Task: estimate the ωB97M-V/SMD//B3LYP-D4 result for aqueous PAA/HF oxidation of the edge SiHF-Si bond on an H-terminated Si10 cage representing Si(100) (3 additional explicit water molecules, 1 M preassociated etchant, stepwise oxidation) (remark: this method missed its lab check).
Answer: Gibbs energy of activation at 25 °C taken as the largest increase from the reactants or any preceding minimum 71.7 kJ/mol and log10 of the pseudo-first-order Eyring rate constant per bond in s⁻¹ at 25 °C and 1 mol/L preassociated etchant 0.2

Task: estimate the PBE0-D3(BJ)/SMD//B3LYP-D4 result for the oxidative attack of H2O2 on the Si–Ge bond of the SiH2(GeH3)–GeH3 cluster model of SiGe in water (with 1 more explicit water and 1 M etchant, oxidation in one step) (remark: this method missed its lab check; ωB97M-V's barriers for Ge and SiGe are far above those from measured etch rates).
Answer: Gibbs energy of activation at 25 °C taken as the largest increase from the reactants or any preceding minimum 142.2 kJ/mol and common logarithm of the transition-state theory (TST) rate per bond per second in 1 molar etchant at 25 °C -12.1

Task: estimate the ωB97M-V/SMD//B3LYP-D4 result for the aqueous cleavage of the Si-Si bond of Si(SiH3)2F-SiH3 (a cluster model of silicon) by OH⁻ with N(CH3)4⁺ (3 further explicit waters, etchant at 1 mol/L, its parts already together, associative path) (remark: this method missed its lab check).
Answer: Gibbs energy of activation at 25 °C taken as the largest increase from the reactants or any preceding minimum 25.6 kJ/mol and log10 of the pseudo-first-order Eyring rate constant per bond in s⁻¹ at 25 °C and 1 mol/L preassociated etchant 8.3

Task: estimate the DLPNO-CCSD(T)/CBS//B3LYP-D4 plus ωB97M-V/SMD solvation result for the aqueous oxidation of the Si-H bond of SiH(SiH3)2-H (a cluster model of silicon) by HO2⁻ (2 further explicit waters, etchant at 1 mol/L, multistep oxidation) (remark: this method missed its lab check).
Answer: Gibbs energy of activation at 25 °C taken as the largest increase from the reactants or any preceding minimum 73.9 kJ/mol and common logarithm of the transition-state theory (TST) rate per bond per second in 1 molar etchant at 25 °C -0.1

Task: estimate the PBE0-D3(BJ)/SMD//B3LYP-D4 result for the aqueous oxidation of the Ge-Ge bond of GeH3-GeH3 (a cluster model of germanium) by H2O2 with HCl (extra explicit H2O: 3, etchant: 1 M and preassociated, oxidation: single-step) (remark: this method missed its lab check; ωB97M-V's barriers for Ge and SiGe are far above those from measured etch rates).
Answer: Gibbs energy of activation at 25 °C taken as the largest increase from the reactants or any preceding minimum 135.1 kJ/mol and log10 of the pseudo-first-order Eyring rate constant per bond in s⁻¹ at 25 °C and 1 mol/L preassociated etchant -10.9

Task: estimate the ωB97M-V/SMD//B3LYP-D4 result for Si–C scission (cluster: Si(OSiH3)(OH)2-CH3, model for: low-k OSG, etchant: aq. NH2O⁻) (3 additional explicit water molecules, 1 M etchant, direct pathway without an adduct, not the lowest path found) (remark: this method missed its lab check).
Answer: Gibbs energy of activation at 25 °C taken as the largest increase from the reactants or any preceding minimum 155.5 kJ/mol

Task: estimate the ωB97M-V/SMD//B3LYP-D4 result for Si(OH)F2-CH2SiH3 Si-C bond oxidation by peracetic acid (PAA) in water, cluster model of SiC or SiCO (stepwise oxidative pathway, 1 M etchant, 3 added explicit waters) (remark: this method missed its lab check; probably too high, as this functional overestimates saddles with a long O-O bond).
Answer: Gibbs energy of activation at 25 °C taken as the largest increase from the reactants or any preceding minimum 123.6 kJ/mol, common logarithm of the transition-state theory (TST) rate per bond per second in 1 molar etchant at 25 °C -8.9 and log_10 of the per-bond second-order Eyring rate constant (M⁻¹ s⁻¹) at 25 °C in the dilute limit -8.9

Task: estimate the r2SCAN-D4/SMD//B3LYP-D4 result for B–O bond breaking by OH⁻(aq) in the B(OH)2-OSi(OH)3 cluster model of borosilicate glass (6 extra explicit H2O, [etchant] = 1 M, associative pathway) (remark: this method missed its lab check).
Answer: Gibbs energy of activation at 25 °C taken as the largest increase from the reactants or any preceding minimum 37.9 kJ/mol and common logarithm of the transition-state theory (TST) rate per bond per second in 1 molar etchant at 25 °C 6.2

Task: estimate the ωB97M-V/C-PCM//B3LYP-D4 result for the aqueous cleavage of the B-O bond of B(OH)2-OSi(OH)3 (a cluster model of borosilicate glass) by HF2⁻ (1 further explicit water, etchant at 1 mol/L, associative path) (remark: this method missed its lab check; with so few waters the barrier may be far off).
Answer: Gibbs energy of activation at 25 °C taken as the largest increase from the reactants or any preceding minimum 47.3 kJ/mol and common logarithm of the transition-state theory (TST) rate per bond per second in 1 molar etchant at 25 °C 4.5

Q: What does ωB97M-V/SMD//B3LYP-D4 give for neutral aqueous hydrolysis of Ge(OH)3–OGe(OH)3 (a cluster mimicking GeO2) at the Ge–O bond (in neat water with 6 additional explicit waters, associative route) (remark: this method missed its lab check)?
A: The Gibbs energy of activation at 25 °C taken as the largest increase from the reactants or any preceding minimum is 40.4 kJ/mol and the per-bond log10 TST rate (rate in s⁻¹) in water alone at T = 25 °C is 5.7.

Task: estimate the PBE0-D3(BJ)/SMD//B3LYP-D4 result for the aqueous cleavage of the Ge-O bond of GeH2(GeH3)-OH (a cluster model of germanium) by water (in neat water with 3 additional explicit waters, associative route) (remark: this method missed its lab check).
Answer: Gibbs energy of activation at 25 °C taken as the largest increase from the reactants or any preceding minimum 97.1 kJ/mol and per-bond log10 TST rate (rate in s⁻¹) in water alone at T = 25 °C -4.2

Q: What does PBE0-D3(BJ)/SMD//B3LYP-D4 give for the aqueous cleavage of the In-O bond of In(OH)2(H2O)-OSn(OH)3 (a cluster model of an oxide of In, Ga, Zn or Sn, such as IGZO or ITO) by H2O2 (keeping its O-O bond) (3 additional explicit waters, etchant concentration 1 mol L⁻¹, via initial coordination of the entering ligand to the metal, not the lowest route located) (remark: this method missed its lab check; the metal has fewer neighbors than in many solids, so may react far more easily than its film; the metal may hold too few waters; ωB97M-V's barriers on metals are below measured ones; forms with a further bridge, which can be much lower, were left out)?
A: The Gibbs energy of activation at 25 °C taken as the largest increase from the reactants or any preceding minimum is 53.4 kJ/mol.

Q: What does r2SCAN-D4/SMD//B3LYP-D4 give for Ge-Ge bond cleavage by HF in the germanium cluster model Ge(GeH3)(OH)F-GeH3 in water (3 extra explicit H2O, [etchant] = 1 M, associative pathway) (remark: this method missed its lab check; ωB97M-V's barriers for Ge and SiGe are far above those from measured etch rates)?
A: The Gibbs energy of activation at 25 °C taken as the largest increase from the reactants or any preceding minimum is 131.9 kJ/mol and the common logarithm of the transition-state theory (TST) rate per bond per second in 1 molar etchant at 25 °C is -10.3.

Task: estimate the r2SCAN-D4/SMD//B3LYP-D4 result for aqueous-phase silicon–nitrogen bond scission by two HF in silicon nitride modeled as the Si(NH2)F2-NHSiH3 cluster (extra explicit H2O: 3, etchant: 1 mol/L, preassociated, mechanism: associative) (remark: this method missed its lab check; probably overstates the barrier, as another protonated group would leave first; rough, as its top isn't a saddle; ωB97M-V's Si-N barriers are far below those from measured etch rates).
Answer: Gibbs energy of activation at 25 °C taken as the largest increase from the reactants or any preceding minimum 50.4 kJ/mol and log10 of the pseudo-first-order Eyring rate constant per bond in s⁻¹ at 25 °C and 1 mol/L preassociated etchant 4.0

Task: estimate the ωB97M-V/C-PCM//B3LYP-D4 result for aqueous-phase scission of the silicon–oxygen bond in SiH2(GeH3)-OH (a molecular model for SiGe) by the F⁻ ion (3 extra explicit H2O, [etchant] = 1 M, associative pathway) (remark: this method missed its lab check; rough, as its top isn't a saddle).
Answer: Gibbs energy of activation at 25 °C taken as the largest increase from the reactants or any preceding minimum 90.3 kJ/mol and common logarithm of the transition-state theory (TST) rate per bond per second in 1 molar etchant at 25 °C -3.0

Q: What does ωB97M-V/SMD//B3LYP-D4 give for the combined attack of H3PO4 and H3O⁺ on a Si(OSiH3)3-OSiH3 cluster representing SiO2 with Si–O bond rupture in aqueous medium (extra explicit H2O: 3, etchant: 1 mol/L, preassociated, mechanism: associative) (remark: this method missed its lab check)?
A: The Gibbs energy of activation at 25 °C taken as the largest increase from the reactants or any preceding minimum is 81.1 kJ/mol and the log10 of the pseudo-first-order Eyring rate constant per bond in s⁻¹ at 25 °C and 1 mol/L preassociated etchant is -1.4.